Computed values

[PBEsol at r2SCAN's lattice] cubic CaF2 (calcium fluoride) (Fm-3m, cubic), V_Ca–F_i, charge -1, C3v symmetry, local vibrational mode: the only one, mainly a stretch of F-F (remark: the structure may be metastable in r2SCAN): harmonic wavenumber = 890 cm^-1
[PBEsol ΔSCF on r2SCAN+rVV10 geometries] bare (001) surface of C54-TiSi2, C atom (bonded to H, 2 C and Zr; one of 5 alike) of intact adsorbed ZrCp(NMe2)3, adsorbed at an areal density of 0.64/nm² (remark: its lab check passed, but had no case like this; the thin slab distorts; the surface is metastable, as it has a lower form; at best metastable, as a reacted form is lower; a charge-transfer final state, so the main line may lie higher): C 1s core-level binding energy (CLBE, Fermi-level reference, aligned to one measured peak) = 285.28 eV
[PBEsol + defect scattering theory] tetragonal W5Si3 (tungsten silicide) (I4/mcm, tetragonal), N at a vacancy of W near W on Si's site, replacing one 8h Si atom (remark: not checked against measurements; spin-orbit coupling would change it): average residual resistivity per at.% over crystal directions, dilute limit = 86.6 μΩ cm per at.%
[r2SCAN+rVV10] freestanding HfO2 membrane with (001) faces and 6 cation layers, derived from the polar oIII polymorph (Pca2_1), bulk P ∥ c, 1×2 cell, 2 × [OH⁻(ads) on the +P face, H⁺(ads) on the −P face] + 2 Nd_Hf + 1 V_O per 52 Å² cell, central layers doped (remark: not checked against measurements; the doped film is only metastable): average bond-vector distortion on doping, cation layer 1 counted from the P⁺ face = 0.03 Å, average bond-vector distortion on doping, cation layer 2 counted from the P⁺ face = 0.06 Å, average bond-vector distortion on doping, cation layer 3 counted from the P⁺ face = 0.20 Å, average bond-vector distortion on doping, cation layer 4 counted from the P⁺ face = 0.42 Å, average bond-vector distortion on doping, cation layer 5 counted from the P⁺ face = 0.53 Å, average bond-vector distortion on doping, cation layer 6 counted from the P⁺ face = 0.49 Å
[DFT-r2SCAN] diamond cubic Si (Fd-3m, cubic), Se_Si–H_i, most stable geometry for each charge state: elastic dipole P at charge 0, with P_ij = P δ_ij (positive for expansion of the host) = 5.2 eV
[rev-vdW-DF2//r2SCAN+rVV10] α-cristobalite SiO2(101) with 4.9 single silanols per nm², reaction O-WF5* + AcOH → O-WF4(OAc)* + HF (co-reactant's ligand exchange; following O-H* + WF6 → O-WF5* + HF; the grafted W is bonded to one O of the surface), 1.63 nm² cell (remark: not checked against measurements): pre-reaction adsorption energy (negative = energetically favorable) = -0.89 eV, reaction energy with reactants and products at infinite separation = 0.21 eV, overall reaction energy at the most favourable site found (isolated reactants → isolated products) = 0.10 eV, net energy change for adsorption plus surface reaction, starting from separated reactants and excluding product desorption = -0.29 eV, desorption energy of the gas-phase product = 0.50 eV
[DD-r2SCAN] anatase TiO2 (I41/amd, tetragonal), point defect Cu_Ti, net magnetization 4 μB (q = +1), 3 μB (q = 0) (remark: the same atoms are lower as another defect; the host also self-traps holes; such values missed their lab check): vertical excitation energy from the VBM to the defect level, initial charge state +1 = 2.13 eV
[HSE06 on r2SCAN geometries] amorphous Ga-Zn mixed oxide with a molar Ga-to-Zn ratio of 1:1, O atom (bonded to 3 Ga; 2.94 Å from the defect) at interstitial H (charge -1; as H on metal; nearest metals Zn at 1.7 Å, Ga at 1.8 Å, Zn at 3.1 Å, Zn at 3.2 Å and Ga at 3.2 Å) (remark: such values missed their lab check; a learned potential made the glass; usually not the lowest form at this charge): ¹⁷O NMR quadrupolar coupling parameter C_Q = 5.40 MHz
[DFT-r2SCAN] CuAu-I ordered InGaAs2, point defect Au_Ga, ordered alloy, lowest-energy configuration for each charge state (remark: not checked against measurements): lowest principal elastic dipole moment at charge -1 and E_F = E_v (positive sign: defect expands the lattice) = -0.3 eV, elastic dipole tensor, middle principal component, q = -1, E_F at VBM, positive if the defect expands the lattice = 2.4 eV, largest principal elastic dipole component, q = -1, Fermi level referenced to and set at the VBM (positive sign for lattice dilation) = 2.4 eV
[binary-encounter-Bethe (BEB) theory on G0W0 levels//ωB97X-D3(BJ)] gaseous MgCl(OSiMe3), name: chloro(trimethylsiloxo)magnesium (remark: not checked against measurements): electron energy at which the ionization cross section peaks = 69 eV
[RPBE on rescaled r2SCAN geometries] cubic intermetallic NiAl (Pm-3m, cubic), Ru_Ni–O_Ni pair (with O off-center), CsCl structure, 108-atom host supercell (remark: not checked against measurements; may include binding to the vacancy beside O): binding energy E_b in the most energetically favorable arrangement identified (positive values indicate attraction) = 0.106 eV
[r2SCAN with HSE06 band edges] cubic MgZn7Se8 (magnesium zinc selenide) (F-43m, cubic), point defect C_Se, ordered alloy, 16e site, first shell of 3 Zn and 1 Mg atoms, mean neighbour distance 2.47 Å (remark: a charge may not be stable; a further charge may be stable): maximum stable charge state = 2 e
[harmonic transition-state theory on optB88-vdW//rev-vdW-DF2] reaction Al(CH3)2(Cp)* → Al(CH3)(Cp)* + CH3* on Al/Cu-terminated η2-CuAl(001) (axes b < c < a) (remark: the same calculation in rev-vdW-DF2 missed its lab check on barriers): log10(k_f/s⁻¹) at 200 °C = 11.7, log10(k_f/s⁻¹) at 300 °C = 11.8, log10(k_f/s⁻¹) at 400 °C = 12.0, log10(k_rev/s⁻¹) at 300 °C, per site at unit coverages = 10.2, log10 of the probability of reaction per surface impingement from the gas at 300 °C = 0.0
[BEEF-vdW on rev-vdW-DF2 geometries] adsorbate-free Mo(110) surface, ordered monolayer of the thiol C11H25NS (R-SH → RS* + ½ H2, R = 11-aminoundecyl), 1-molecule cell, 4.77 molecules/nm² (remark: not checked against measurements): ΔE_rxn per molecule (vs uncoated surface + gas, negative if favourable) = -2.89 eV, bare-substrate work function = 4.79 eV
[a mean-field microkinetic model on r2SCAN+rVV10//rev-vdW-DF2 (worse than guessing on published processes)] thermally driven ALD of Cu on Cu(111) with copper 2,4-pentanedionate, Cu(C5H7O2)2, followed by HCHO, doses: 10 Pa for 2 s then 100 Pa for 10 s, with 5 s purges, acac: acetylacetonate (remark: this model missed its lab check; the precursor already loosens a ligand as it lands; the model has no sink for the precursor's carbon, so any that stays limits growth; no growth of Cu, with solid C favoured; that may be false, as this functional puts deposition too far uphill): net number of Cu atoms deposited per unit area per cycle at 200 °C = 0.00 atoms/nm²
[r2SCAN+rVV10] an SnS-type monolayer of GeSe, in a form that is relaxed from a start with the two planes slid opposite ways, and the metals close together between the chalcogens, on the polar form's lattice (remark: not checked against measurements; the gap closes away from the polar form, so it's sensitive to the k-mesh): energy difference ΔE relative to the polar phase = -69.15 meV per 4-atom cell
[DFT-HSE06] HfZrO4 (hafnium zirconium oxide) (P21, monoclinic), point defect Fe_i, atomically ordered alloy (remark: a lower state may be missing; less sure for a partly filled d or f shell; the host's gap may be too narrow; this method missed its lab check): (3+/4+) transition level above the valence band = 1.16 eV, (3+/4+) transition level below the conduction band = 4.57 eV, (2+/3+) triple donor level above the valence band = 2.04 eV, (2+/3+) triple donor level below the conduction band = 3.70 eV, (+/2+) double donor level above the valence band = 3.21 eV, (+/2+) double donor level below the conduction band = 2.53 eV
[DFT-HSE06] θ-Al2O3 (C2/m, monoclinic), Ga_Al–N_O, charge 0, spin 1/2, on the Al site with 4 O at a mean 1.77 Å and the O site with 3 Al at a mean 1.79 Å, about C1 symmetry, nucleus: N with 2 Al at 1.82 to 1.90 Å and 1 Ga at 1.85 Å, part of the defect and with the most spin: p contribution to the site's PAW-sphere spin magnetisation = 0.555 electrons
[PW6B95-D3(BJ)//ωB97X-D3(BJ)] reactant complex of the gas-phase abstraction Ti(N(CH3)2)2Cl2 + OH → Ti(CH3NCH2)(N(CH3)2)Cl2 + H2O, total electron spin 1/2 (remark: not checked against measurements): H_rel (298 K, separated reactants as zero) = -202.4 kJ mol⁻¹
[r2SCAN on HSE06 geometries] beta-SiC, B_C–B_C, 3C polytype, charge -1, spin 1/2, about C2v symmetry, nucleus: Si with 3 C at 1.89 to 1.91 Å and 1 B at 1.96 Å, 1.96 Å from the atom with the most spin, mean of 2 alike: net spin within the atom's Voronoi cell = 0.061 electrons
[rev-vdW-DF2] cyclo[CH2CH2CH2CHCH](ads) on Rh(100) (remark: this method missed its lab check on binding energies): ΔG_ads (harmonic approximation, 200 °C, 10 Pa) = -0.33 eV, ΔG_ads (harmonic approximation, 300 °C, 10 Pa) = -0.06 eV, ΔG_ads (harmonic approximation, 400 °C, 10 Pa) = 0.21 eV
[PBEsol on r2SCAN geometries] orthorhombic MoN (molybdenum nitride) (Pnma, orthorhombic), vacancy-mediated migration of Bi, Mo-site substitution plus Mo vacancy, b < c < a cell convention (remark: not checked against measurements; the perfect host can distort, which makes this less sure; a structure wasn't relaxed in its final electronic state): solute–vacancy binding enthalpy at 0 K (positive when the pair is bound) = 1.19 eV
[DD-PBE0 on HSE06 geometries] rutile GeO2 (P42/mnm), Co on Ge's site, charge -2, spin 3/2, about D2h symmetry, nucleus: Ge with 6 O at 1.81 to 1.93 Å, 3.43 Å from the atom with the most spin, mean of 4 alike (remark: the isotropic part lacks core polarization): isotropic ⁷³Ge hyperfine constant = -1.01 MHz, ⁷³Ge axial hyperfine parameter b (defined by A∥ = a + 2b) = -0.07 MHz
[r2SCAN+rVV10//rev-vdW-DF2] the reaction Ir(MeCp)* → Ir(cyclo[C(CH2)CHCHCHCH])* + H* on Ir(100) (remark: the same calculation in rev-vdW-DF2 missed its lab check; the barrier may be too low, as DFT didn't follow the whole path): activation energy from the adsorbed reactant = 0.55 eV
[RPBE//rev-vdW-DF2] loss of one F atom from adsorbed RuF5 to the Ru(0001) surface, leaving RuF4* and F*, at a C2H5 precoverage of 4.9 per nm², slab area 1.02 × 10⁻¹⁴ cm² per cell (remark: the layer rearranges into a higher form than its reference, and a lower one may exist; the layer has a lower arrangement that the search missed; the search may have missed a lower arrangement of the layer; further bonds break past the saddle): activation energy from the adsorbed reactant = 0.17 eV
[r2SCAN+rVV10] zero-bias junction of FE Hf0.5Zr0.5O2(001) (Pca2_1) with Ti-terminated TiN(111) on both sides, thickness 8 cation planes, ordered alloy, rock-salt TiN strained to the film's in-plane lattice, abrupt single-domain, P relative to the cubic fluorite reference, Al in place of the metal of the top interface's first electrode plane, P oriented toward the top interface (remark: not checked against measurements; the film became distorted at an interface): out-of-plane polarization P_z of the film's central structure, evaluated at zero field with cubic fluorite as the reference = 48.7 μC cm⁻², electric displacement field at the center of the film = 46.8 μC cm⁻², out-of-plane strain at the film centre with respect to bulk constrained to the same in-plane lattice = 0.1 %, average out-of-plane polar cation–anion displacement in the bulk = 0.29 Å
[r2SCAN+rVV10] monoclinic HfO2 with a fluorinated (001) face carrying bridging fluorine at an areal density of 7.6 nm⁻², Ge atom (bonded to 4 H) of intact adsorbed GeH4, adsorbed at an areal density of 0.95/nm² (remark: one of several forms of this termination; the surface is metastable, as it has a lower form): length of the shortest germanium–hydrogen bond = 1.51 Å, Ge-H bond length (max) = 1.54 Å, z − z(top heavy atom of the adsorbate-free surface) = 2.1 Å
[DFT-r2SCAN] amorphous Ga-Zn mixed oxide with a molar Ga-to-Zn ratio of 1:2, O atom (bonded to 1 Ga and 3 Zn; 3.75 Å from the defect) at interstitial H (charge -1; as a hydroxyl; nearest metals Zn at 2.5 Å, Zn at 2.6 Å, Ga at 2.7 Å, Zn at 2.7 Å and Ga at 2.7 Å) (remark: such values missed their lab check; a learned potential made the glass; metals trap two of the electrons, and in HSE06 such forms are almost never as stable as charge +1; includes a lasting rearrangement of the glass): ¹⁷O NMR quadrupolar coupling parameter C_Q = 1.10 MHz, EFG tensor asymmetry = 0.51
[harmonic transition-state theory on optB88-vdW//rev-vdW-DF2] the reaction Si2H6* → SiH3SiH2* + H* on Ru/Si-terminated CsCl-type RuSi(110) precovered with 2.1 tmm per nm², 0.97 nm² cell, tmm: trimethylenemethane (remark: the same calculation in rev-vdW-DF2 missed its lab check on clean surfaces' barriers; an adsorbate has partly split; it may split as it lands): log10(k_f/s⁻¹) at 200 °C = 8.1, log10(k_f/s⁻¹) at 300 °C = 9.0, log10(k_f/s⁻¹) at 400 °C = 9.7
[DFT-r2SCAN] zincite (ZnO), Cu_Zn–H_i, net magnetization 1 μB (q = +1), 0 μB (q = 0) (remark: this method missed its lab check): (0/+) donor level above the valence band = 0.79 eV, (0/+) donor level below the conduction band = 0.47 eV
[r2SCAN+rVV10 with HSE06 band edges + a polaron self-interaction correction] tetragonal MgZnSe2 (magnesium zinc selenide) (P-4m2, tetragonal), point defect Ba_Zn, atomically ordered alloy: ZPL of the conduction-band-to-defect transition (initial charge state +1) = 2.62 eV, structural relaxation energy after a defect of charge +1 captures an electron = 0.40 eV, mean phonon energy of the q → q − 1 electron-capture transition with q = +1 = 25 meV, classical nonradiative multiphonon (NMP) barrier for electron capture in charge state +1 = 3.05 eV, PL FWHM (300 K, electron capture, initial charge +1) = 0.35 eV
[harmonic transition-state theory on RPBE//rev-vdW-DF2] surface reaction Al(CH3)3F_ads → Al(CH3)2F_ads + CH3_ads over Pt(111) (remark: a bond is so stretched that an adsorbate may be little more than its pieces): log10(k_f/s⁻¹) at 200 °C = 10.6, log10(k_f/s⁻¹) at 300 °C = 10.9, log10(k_f/s⁻¹) at 400 °C = 11.2, log10(k_rev/s⁻¹) at 300 °C, per site at unit coverages = 3.2